We ran DFT (PBEsol) on the (11-20) surface of Zr2Mo2C3 (R3m) (4.7 Å film) and found that its WF is 3.46 eV.
We ran DFT-LDA on alpha-NiS (10-10) (P6_3/mmc) (film thickness 5.9 Å) and found that its WF is 5.44 eV.
When a sheet of BiTeSe4 (P-1) (3 layers) is calculated with r²SCAN-L, the WF is 5.81 eV.
We ran MS-PBEl on trigonal PS2Y3 (11-20) (P-3m1) (film thickness 7.8 Å) and found that its WF is 2.73 eV.
We ran r²SCAN+D3(BJ)-ATM+SOC on monoclinic GeLa6S2Te3 (010) (C2/m) (film thickness 12.9 Å) and found that its WF is 2.44 eV.
We ran HSE06 hybrid DFT on the (10-10) surface of V3Mo2Cr4 (P-3m1) (10.8 Å film) and found that its WF is 4.01 eV.
We ran DFT (PBEsol) on tetragonal La-Ir-Al compound LaIrAl3 (100) (I4mm) (film thickness 8.6 Å) and found that its WF is 3.88 eV.
We ran DFT (PBEsol) on a thin film exposing the (100) face of Ca-Au-Zn compound Ca2Au2Zn (slab thickness of about 11 Å, surface indexed in the ordered cell) and found that its WF is 2.90 eV.
We ran r2SCAN meta-GGA on the (10-10) surface of GdPdTl (P-62m) (20.0 Å film) and found that its WF is 3.42 eV.
When a (001) film of Mg2Pd2Ga3 (about 12 Å thick (on the ordered crystal's own axes), with In for the outermost Ga) is calculated with DFT-LDA, the WF is 4.01 eV.
When a Cl substitutional on Se (Cl_Se) in a sheet of tin selenide (SnSe2) (substitution level 1/24) is calculated with r2SCAN meta-GGA, the WF is 5.13 eV.
We ran HSE06 hybrid DFT on a Cl substitutional on S (Cl_S) (site 3 of 3) in a sheet of ordered PtS1.5Se0.5 (substitution level 1/18) (remark: doubtful) and found that its WF is 4.90 eV.
When the (101) surface of ScZr5Ru4 (P4/mmm) (12.7 Å film) is calculated with DFT (PBEsol), the WF is 3.86 eV.
We ran r2SCAN meta-GGA on a thin film exposing the (100) face of La-Pd-Sn compound La2Pd2Sn (slab thickness of about 12 Å, surface indexed in the ordered cell) and found that its WF is 2.49 eV.
We ran r2SCAN meta-GGA on a thin film exposing the (110) face of manganese bismuth oxide (MnBiO4) (~8 Å thick, indexed on the ordered crystal's axes, outermost O replaced by Se) and found that its WF is 5.54 eV.
When tetragonal Hf-Ti-Al compound HfTi2Al2 (100) (P4/mbm) (film thickness 14.7 Å) is calculated with mBEEF, the WF is 3.98 eV.